Formula	System	Theory	Mean Bader charge of N [e]
wurtzite GaN with Ca on 8.33% of the cation sites and Zr on 8.33% of the cation sites	(0001) film at 0% biaxial strain, one quasi-random Ga40Ca4Zr4N48 cell	r²SCAN+rVV10	-1.69